First-principles data

Y₆ZnSe₅ (C2/m, No. 12), (010)-oriented surface, 18.2 Å film by r²SCAN => work function 2.64 eV
Hf₅CN₄ (I4/mmm, No. 139), (001)-oriented surface, 11.3 Å film by PET-OMAD-S (machine-learned potential) => surface energy γ 1.44 J/m2